Calculated properties

- amorphous InGaZnO4, O atom (neighbours Ga at 2.03 Å (which has 5 O), Ga at 2.07 Å (5 O), In at 2.08 Å (5 O), In at 2.20 Å (6 O); 2.53 Å from the defect) at an O vacancy holding two H (charge +1; as two H on metals; the missing O was bonded to 3 In and 1 Zn; nearest metals Zn at 1.7 Å, In at 2.3 Å, In at 2.3 Å, In at 2.5 Å and Zn at 3.0 Å): DFT (r2SCAN) (remark: a learned potential made the glass; the structure isn't a minimum in HSE06; this form is never the stable one in HSE06) Fermi contact coupling A$_{iso}$ of ¹⁷O -13.8 MHz, smallest-magnitude principal component of the oxygen-17 hyperfine interaction -3.2 MHz, ¹⁷O hyperfine tensor eigenvalue of second-largest magnitude -3.3 MHz, ¹⁷O hyperfine coupling A$_{zz}$ (largest-magnitude principal value) -35.0 MHz